Simulation summary

[r2SCAN] Mn substituting for Al at the Σ3 (111)[1-10] symmetric tilt grain boundary in CsCl-type IrAl, one solute atom per 0.62 nm² (remark: not checked against measurements): solute binding energy at the most stable site relative to a substitutional site in bulk IrAl, negative if bound = -0.07 eV
[r2SCAN] Cl substituting for Al at the metastable form of the coincidence interface of IrAl(110) with O-terminated α-quartz SiO2(0001), substituting for Al 0.2 Å from the interface plane, towards the SiO2, one solute atom per 1.27 nm², matched at 10:6 surface cells, rotated by 0°, SiO2 strained by 1.4% and -0.6% (remark: not checked against measurements; an idealized interface, with no sites tried inside the SiO2; the partner has distorted; the clean interface may be only metastable; the host has moments that may be an artifact; the solute relaxes over 1 Å off that site): solute segregation energy, referenced to a substitutional site in bulk IrAl (negative values favour segregation) = -3.20 eV